Compound & Space group & Functional & Result \\
\hline
AgRhS2 & R-3m & PBEsol+DMFT & largest lasting moment of a d shell in the paramagnet 0.000 μB; largest instantaneous moment of a d shell 1.161 μB \\
NbRh2Zn & I4/mmm & PBEsol+DMFT & largest lasting moment of a d shell in the paramagnet 0.046 μB; largest instantaneous moment of a d shell 1.702 μB; mass enhancement of the quasiparticles 1.106 \\